We ran rev-vdW-DF2 on Al(C2H5)I2 adsorbed on θ-CuAl2(001) with Al termination (remark: this method missed its lab check) and found that its surface binding energy of the adsorbate, Eb (negative if bound) is -1.99 eV and its ΔE_form (ref. Al(s), CH4(g), HI(g), H2(g)) is -2.53 eV.

When Zr(OtBu)4 adsorbed on hydroxylated α-Al2O3(0001), with 15.3 bridging OH per nm² (coverage 0.73 per nm², intact) is calculated with r²SCAN+rVV10 (remark: not checked against measurements), the adsorption energy, negative when adsorption is favourable is -1.11 eV.

When NO on a-Si3N4 with 4.3 NH2 and 4.3 NH per nm² (coverage 0.86 per nm², intact) is calculated with r²SCAN+rVV10 (remark: not checked against measurements; one small patch, and a learned potential made the glass; the surface is metastable, as it has a lower form), the adsorption energy, negative when adsorption is favourable is -0.34 eV.

When SiF3N(CH3)2 adsorbed on Ni-terminated δ-Ni2Si(100) (axes b < a < c) is calculated with RPBE//rev-vdW-DF2 (remark: the same calculation in rev-vdW-DF2 missed its lab check), the surface binding energy of the adsorbate, Eb (negative if bound) is -0.02 eV and the ΔE_form against gas-phase CH4, NH3, SiH4, HF and H2 is -1.67 eV.

We ran r²SCAN+rVV10 on SiH4 on fluorinated TiO2(101) (anatase) carrying 5.2 terminal F and 5.2 bridging F per square nanometre (coverage 0.86 per nm², intact) (remark: not checked against measurements) and found that its adsorption energy, negative when adsorption is favourable is -0.19 eV.

We ran rev-vdW-DF2//r²SCAN+rVV10 on HfBr4 on amorphous SiO2 with 2.1 trimethylsiloxy (OSiMe3) and 2.1 OH groups per nm² (coverage 0.69 per nm², intact) (remark: not checked against measurements; distant slab atoms move, so it may depend on the cell's size; one small patch, and a learned potential made the glass; the surface is metastable, as it has a lower form) and found that its adsorption energy, negative when adsorption is favourable is -1.10 eV.

When GeH4 adsorbed on hydroxylated monoclinic HfO2(-111), with 2.3 terminal OH, 2.3 bridging OH and 2.3 H2O per nm² (coverage 0.76 per nm², intact) is calculated with r²SCAN+rVV10 (remark: not checked against measurements), the adsorption energy, negative when adsorption is favourable is -0.38 eV.

When acetic acid adsorbed on Ru(0001), with a quarter layer of O in hcp hollows (2×2) (coverage 0.99 per nm², intact) is calculated with rev-vdW-DF2 (remark: not checked against measurements), the adsorption energy, negative when adsorption is favourable is -1.18 eV.

When H2O/Si(111):H, with each top-layer Si bonded to a single H (coverage 0.87 per nm², intact) is calculated with ωB97M-V//r²SCAN+rVV10 (remark: not checked against measurements), the adsorption energy, negative when adsorption is favourable is -0.11 eV.

We ran rev-vdW-DF2//r²SCAN+rVV10 on SiCl4 on unpassivated amorphous InGaZnO4 (coverage 0.86 per nm², intact) (remark: not checked against measurements; one small patch, and a learned potential made the glass; at best metastable, as a reacted form is lower in r2SCAN+rVV10) and found that its adsorption energy, negative when adsorption is favourable is -1.00 eV.

When SiCl4 adsorbed on the NiSi (010) facet terminated by nickel and silicon (b axis shortest, c axis longest) is calculated with rev-vdW-DF2 (remark: this method missed its lab check), the surface binding energy of the adsorbate, Eb (negative if bound) is -0.39 eV and the ΔEf (vs. HCl(g), SiH4(g), H2(g)) is -3.55 eV.

We ran RPBE//rev-vdW-DF2 on Mo(111) with adsorbed C2H2 (remark: the same calculation in rev-vdW-DF2 missed its lab check) and found that its surface binding energy of the adsorbate, Eb (negative if bound) is -2.59 eV and its formation energy referenced to gas-phase CH4 and H2 is 1.94 eV.

When the cyclo[C(CH2CH3)(SiCl3)CHCHCHCH] ring adsorbed on Si-terminated IrSi(011) (b < a < c setting) is calculated with r²SCAN+rVV10//rev-vdW-DF2 (remark: the same calculation in rev-vdW-DF2 missed its lab check), the surface binding energy of the adsorbate, Eb (negative if bound) is -2.22 eV and the formation energy ΔEf with respect to gaseous CH4, SiH4, HCl and H2 is 3.25 eV.

We ran RPBE-D3//r²SCAN+rVV10 on NH2 adsorbed on OH-terminated 4H-SiC(0001), with one OH on each top Si atom (coverage 1.02 per nm², intact) (remark: not checked against measurements; an idealized termination) and found that its adsorption energy, negative when adsorption is favourable is -0.27 eV.

When atomic I on the mixed Al/Rh-terminated RhAl(110) surface is calculated with RPBE//rev-vdW-DF2 (remark: the same calculation in rev-vdW-DF2 missed its lab check), the surface binding energy of the adsorbate, Eb (negative if bound) is -2.54 eV and the formation energy referenced to gas-phase HI and H2 is -1.50 eV.

When the RuO4 adsorption complex on clean Cu(111) (coverage 1.14 per nm², intact) is calculated with RPA@PBEsol//r²SCAN+rVV10 (remark: not checked against measurements), the adsorption energy, negative when adsorption is favourable is -3.27 eV.